First-principles data

tetragonal Pd5InAl2 (I4/mmm) was studied in r2SCAN, where its shear modulus equals 49.8 GPa, its Young's modulus equals 135 GPa, its Poisson ratio equals 0.36, its density equals 9.65 g/cm³, its hydrostatic bulk modulus equals 158 GPa and its universal anisotropy index equals 0.66.
monoclinic InSbSeS2 (P21/m) was studied in r²SCAN+rVV10, where its shear modulus equals 14.0 GPa, its Young's modulus equals 34.8 GPa, its Poisson ratio equals 0.24, its density equals 4.80 g/cm³, its hydrostatic bulk modulus equals 18.6 GPa and its universal anisotropy index equals 3.3.